Q: What does optB86b-vdW+SOC give for NiCuAl2 in P4/mmm?
A: The theoretical band-gap energy is 0.0 eV.

Task: estimate the DFT-LDA result for monoclinic C₁₈H₈Se₄ in No. 14.
Answer: CBM effective mass 3.01 m_e